We ran r2SCAN on BaAs [P-62m] and found that its effective mass of electrons is 0.28 m_0.
When Zn₆Sb₃AsO₁₂ [Pc] is calculated with HSE06, the effective mass of electrons is 2.26 m_0.
When Li6S2Se [I4/mmm] is calculated with LDA (remark: doubtful), the effective mass of electrons is 0.39 m_0.
We ran r2SCAN on Hg₂MgZn₇Se₂Te₈ [Cm] and found that its effective mass of electrons is 0.10 m_0.
We ran PBEsol on RbNaSe [P4/nmm] and found that its effective mass of electrons is 0.23 m_0.
When CaMg₃Nb₂N₆ [P1] is calculated with TPSS, the effective mass of electrons is 0.62 m_0.
We ran r²SCAN+rVV10 on a two-dimensional structure of Zr₂Pt₃Se₁₀ [C2/m] (2-layer-thick film) and found that its effective mass of electrons is 0.62 m_0.
When MgMoO₄ [C2/c] is calculated with r²SCAN+D3(BJ)-ATM, the effective mass of electrons is 2.72 m_0.
We ran rVV10 on Al₂Se₅ [C2/m] and found that its effective mass of electrons is 0.23 m_0.
We ran r2SCAN on PbZnTe₂ [P3m1] and found that its effective mass of electrons is 0.11 m_0.
When CaMgTe₂Mo₂O₁₂ [P-4] is calculated with r²SCAN+rVV10, the effective mass of electrons is 1.50 m_0.
We ran PBEsol on Ag₄SiSe₄ [Cm] (remark: doubtful: the gap is so narrow that the bands may be inverted) and found that its effective mass of electrons is 0.21 m_0.
We ran HSE06 on Ag₂Al₂STe₃ [C2] and found that its effective mass of electrons is 0.17 m_0.
We ran HSE06 on CuMoO₄ [Cmcm] and found that its effective mass of electrons is 3.25 m_0.
When GaAl2In3P3Sb3 [Pmm2] is calculated with r2SCAN, the effective mass of electrons is 0.09 m_0.
When MgAl2Se4 [R-3m] is calculated with r²SCAN+D4, the effective mass of electrons is 0.21 m_0.
We ran N12-SX on MgCd₃STe₃ [P3m1] and found that its effective mass of electrons is 0.15 m_0.
When Cs₄BeAsP [R3m] is calculated with PBEsol, the effective mass of electrons is 0.30 m_0.
We ran PBEsol on AgZnCdTlS₄ [I-4] (remark: doubtful: the gap is so narrow that the bands may be inverted) and found that its effective mass of electrons is 0.05 m_0.
We ran r2SCAN on MgHg₂SeTe₂ [Cm] and found that its effective mass of electrons is 0.05 m_0.
When AgLiCdSiSe₄ [I-4] is calculated with r2SCAN, the effective mass of electrons is 0.19 m_0.
When Pb₃Sn₂SeTe₄ [I4/mmm] is calculated with HISS, the effective mass of electrons is 0.17 m_0.
When AsPN₂F₄ [Cm] is calculated with TASK, the effective mass of electrons is 1.73 m_0.
We ran PBEsol on Rb2SbSnH [P21/m] and found that its effective mass of electrons is 0.15 m_0.